tetragonal HfNb11Mn8Ru4 in I4/mmm / HSE06 / mean density of states in a window of roughly ±0.4 eV centred on E_F: 0.341 states/eV per atom